KAu2 in Fd-3m was studied in phonons alone in r²SCAN, at 300 K, where its electron λ_mfp (300 K, r2SCAN) equals 8.0 nm.
Within phonons alone in r²SCAN, at 300 K, cubic Laves phase SrPd2 in Fd-3m is found to have an electron λ_mfp (300 K, r2SCAN) of 22.8 nm.